Formula; Symmetry; Case; Method; Remark; Result; measured
ZrSn₃S₈; R3̄m, #166; -; DFT-PBEsol; -; mh* (harmonic average over directions) 0.842 m_e; -
ordered Cs₀.₂₅K₀.₇₅Cl; R3̄m, #166; uniaxially strained by -2.4% along [112̄0], zero transverse strain; PBE+D3(BJ); -; mh* (harmonic average over directions) 1.800 m_e; -
anatase (TiO₂); -; +1.6% equibiaxial strain in (100); GFN1-xTB (tight binding); doubtful; mh* (harmonic average over directions) 1.138 m_e; unstrained TiO2 (anatase, I41/amd): hole mass = 0.8 m_e
ordered AlP₀.₂₅As₀.₇₅; Pmm2, #25; +1.5% equibiaxial strain in (001); r²SCAN+D3(BJ); -; mh* (harmonic average over directions) 0.282 m_e; -
InGaAlP3; P3m1; -; PBE+D3(BJ); -; mh* (harmonic average over directions) 0.280 m_e; -
Sr₃ZrTi₂O₉; Cmmm, #65; -2.25% equibiaxial strain in (001); DFT (LDA); doubtful; mh* (harmonic average over directions) 1.150 m_e; -
KSrHfBiO₆; F4̄3m, #216; -; BLYP; doubtful; mh* (harmonic average over directions) 1.438 m_e; -
Sc₂AlN₃; Immm, #71; under biaxial strain of +1% in the (001) plane, other dimensions fixed; DFT-PBE; -; mh* (harmonic average over directions) 0.408 m_e; -
Li₂BiNbO₆; R3, #146; -; DFT-PBEsol; doubtful; mh* (harmonic average over directions) 2.184 m_e; -
Si2C3; I-4m2; +2.4% uniaxial strain along [001], other dimensions held; DFT-PBEsol; -; "mh* (harmonic average over directions) 0.535 m_e; strain energy 7.910 meV per atom; stress along the uniaxial loading direction (positive for tension) 11.57 GPa"; -
Cs₂SnI₆ double perovskite; -; -; DFT-r2SCAN; doubtful; mh* (harmonic average over directions) 0.911 m_e; -
TiSi₂O₆; C222, #21; -1.5% equibiaxial strain in (100); RPBE+U; -; mh* (harmonic average over directions) 2.198 m_e; -